Computed values

formula, space group, functional, net spin moment [μB per atom]
lithium silver plutonium selenide (LiAgPu2Se4), "P2/m, monoclinic", r²SCAN, 1.25